First-principles data

* AuO2Sb (space group R-3m): PW91 energy of formation -0.60 eV per atom
* O6SnSr2Ti (space group P4/mmm): DFT (PBEsol) energy of formation -2.77 eV per atom
* MnCoNi6 (space group R-3m): DFT (PBEsol) energy of formation 0.08 eV per atom
* Ge3N8Zr3 (space group P-6): DFT-LDA (remark: doubtful: it includes the strain energy of another functional's geometry) energy of formation -1.07 eV per atom
* half-Heusler ZrCoSb (space group F-43m): DFT (PBEsol) energy of formation -0.82 eV per atom
* SnGe (space group P63/mmc): PET-OMat-S (machine-learned potential) energy of formation 0.19 eV per atom
* GePdTi (space group P-62m): DFT (PBEsol) energy of formation -0.75 eV per atom
* Al2O6SrZr (space group R32): TPSS (remark: doubtful: it includes the strain energy of another functional's geometry) energy of formation -3.11 eV per atom